Cr11Se18 (P2/m, monoclinic)
functional: DFT-r2SCAN
volume per atom: 22.6 A^3/atom

Ti4CuS8 (F-43m, cubic)
functional: DFT-r2SCAN
volume per atom: 18.8 A^3/atom